formula; symmetry; system; theory; remark; result
CaRhIn4; Pmma; (101) facet; DFT-r2SCAN; -; workfunction 3.87 eV
MnTaO4; P-1; -; DFT-r2SCAN; -; "maximum local magnetic moment 3.23 Bohr magnetons; volume magnetization μ_0M 0.00 T; ferromagnetic stabilization energy relative to the lowest competing magnetic order -23 meV per magnetic atom"
Pd2HfIn; Fm-3m; -; DFT (LDA); -; ΔE_f -0.73 eV/atom
Ba3Ru2O9; C2/c; gap: HSE06, wavelength: 589, thickness: 30; r²SCAN+U with independent particles and HSE06's gap, where absorption reaches 1 per μm; by direct transitions alone, 0.05 eV above the indirect gap; absorption onset (α = 1 μm⁻¹) 1.63 eV
Sr2GaN; Pnma; -; Boltzmann equation in the hybrid HSE06; -; "fractional contribution of the wave-like channel to κ_ph at T = 300 K (BTE, HSE06 force constants) 8.01 %; HSE06 average phonon linewidth-to-frequency ratio at 300 K 2.1 %"
ZnBeTe2; I-42d; temperature: 300; Boltzmann equation in r²SCAN; -; "average lattice thermal conductivity at 300 K from the Boltzmann transport equation with r2SCAN 15.71 W/(m·K); lattice thermal conductivity along the least conductive direction at 300 K (r2SCAN) 15.02 W/(m·K); maximum-to-minimum directional phonon thermal conductivity ratio at 300 K from the r²SCAN functional 1.07; mean phonon Γ/ω (r2SCAN, 300 K) 0.5 %; Wigner coherence term as a fraction of the total lattice thermal conductivity at 300 K (r2SCAN, Boltzmann transport) 0.95 %"
In3Se4; I-42m; (114) facet; r²SCAN+rVV10; -; surface energy 0.27 J m-2
Heusler Co2TiSi; -; -; DFT-r2SCAN; -; mean atomic volume 11.7 Å³ per atom
HfSi2O6; C2/c; -; DD-r²SCANH with spin-orbit coupling; -; minimum direct energy gap less the fundamental gap with the dielectric-dependent hybrid DD-r²SCANH 0.03 eV
CaGdPd2As2; P6_3/mmc; (0001) facet; DFT-r2SCAN; -; surface energy 1.08 J m-2
distrontium nitride; R-3m; -; linear response in r²SCAN; -; λ 0.08
HgIn4As4Se; R3m; -; HSE06+D3; -; computed band gap 0.44 eV
RbErZnSe3; Cmcm; -; DFT-r2SCAN; -; mean atomic volume 28.4 Å³ per atom
Bi2Te2S; R-3m; -; r²SCAN+rVV10; -; "lattice thermal conductivity along the a axis at 300 K from the Boltzmann transport equation with r2SCAN 2.87 W/(m·K); b-axis lattice thermal conductivity at 300 K from the Boltzmann transport equation with r2SCAN 2.87 W/(m·K); c-axis κ_lat at 300 K from first-principles Boltzmann transport (r²SCAN) 0.74 W/(m·K); cutoff MFP giving half of the total lattice thermal conductivity at 300 K by the BTE with the r2SCAN meta-GGA 37.7 nm; directionally averaged lattice thermal conductivity κ_l at 300 K for a monoisotopic composition (Peierls–Boltzmann equation, r2SCAN) 2.17 W/(m·K); proportion of heat-carrying phonon scattering due to four-phonon interactions in an r2SCAN BTE calculation at 300 K 11.0 %"
CuInSeS; I2_12_12_1; -; Boltzmann equation in r²SCAN; -; "Wigner coherence term as a fraction of the total lattice thermal conductivity at 300 K (r2SCAN, Boltzmann transport) 1.69 %; anisotropy factor κ_lat(max)/κ_lat(min) at T = 300 K from the BTE with the r2SCAN meta-GGA 1.06; smallest principal value of the lattice thermal conductivity tensor at 300 K from the Boltzmann transport equation with r²SCAN 6.12 W/(m·K); average frequency-normalised phonon linewidth at 300 K (Boltzmann transport, r2SCAN) 2.88 %; average lattice thermal conductivity at 300 K from the Boltzmann transport equation with r2SCAN 6.32 W/(m·K)"
La4GeTe3; Cmmm; (201) surface; DFT-PBEsol; -; surface energy 0.54 J m-2
Zn2(BO3)(OH); P2_1; -; DFT-r2SCAN; -; mean atomic volume 11.8 Å³ per atom
Ta3Ni7; P-1; (-321) facet, non-spin-polarized; r²SCAN+rVV10; -; surface energy 3.00 J m-2
NaCa3IrO6; R-3c; -; r²SCAN with the gap of HSE06, with independent particles; -; "imaginary part of the film's refractive index at 248 nm 0.17; real part of the film's complex refractive index at 248 nm 1.90"
Sc4HfN5; R-3m; start: r²SCAN; G₀W₀@r²SCAN; a lower bound; "G0W0 hole lifetime at 2 eV 32.9 fs; hole IMFP at 2 eV (G0W0) 10.3 nm"
Ba2YFe3O8; P4/mmm; -; r²SCAN+U; -; total magnetic moment per atom 0.00 μ_B/atom
CaGdHg2; Fm-3m; (331) facet; DFT-r2SCAN; -; workfunction 3.18 eV
Hf3C2As; P63/mmc; wavelength: 550, thickness: 10; r²SCAN, for the best-conducting or the mean polarisation; above a zero of ε1 at 1.33 eV that is too damped to count; lowest plasmon energy for the electric field along the most conductive direction or averaged over directions 20.93 eV
Sc2Ni3Be; R-3m; -; DFT-r2SCAN; -; ΔE_f -0.46 eV/atom
Ba3Sn2P4; P2_1/c; -; r²SCAN+rVV10; -; "lattice thermal conductivity along the a axis at 300 K from the Boltzmann transport equation with r2SCAN 2.97 W/(m·K); b-axis lattice thermal conductivity at 300 K from the Boltzmann transport equation with r2SCAN 2.02 W/(m·K); c-axis κ_lat at 300 K from first-principles Boltzmann transport (r²SCAN) 2.60 W/(m·K); cutoff MFP giving half of the total lattice thermal conductivity at 300 K by the BTE with the r2SCAN meta-GGA 49.6 nm; directionally averaged lattice thermal conductivity κ_l at 300 K for a monoisotopic composition (Peierls–Boltzmann equation, r2SCAN) 2.49 W/(m·K); proportion of heat-carrying phonon scattering due to four-phonon interactions in an r2SCAN BTE calculation at 300 K 5.6 %"
SrNiIn4; Cmcm; (112) facet, non-spin-polarized; DFT-PBEsol; -; workfunction 3.78 eV
Sc2RhIn; P4/mmm; -; r²SCAN+rVV10; -; mean atomic volume 19.3 Å³ per atom
AgFeV2O7; P-1; -; DFT-HSE06; -; computed smallest valence-to-conduction band separation at the same k-point 2.73 eV
Mg2NbN3; P21/c; -; DFT-HSE06; -; "computed smallest valence-to-conduction band separation at the same k-point 2.46 eV; calculated density 4.87 g cm⁻³; energy relative to competing phases 11 meV atom⁻¹"
BaSc2(TeO3)4; P-1; -; r²SCANh; -; total magnetic moment per atom 0.00 μ_B/atom
AgVS2; P6_3/mmc; -; Meep, on r²SCAN; -; "extinction ratio of the wire-grid polariser at a wavelength of 193 nm 12.9 dB; 193 nm transmittance as a wire-grid polarizer 25 %"
Cs3PdF5; P4/mbm; -; r²SCAN+rVV10; -; highest Γ-point phonon frequency without LO–TO splitting 534 cm^-1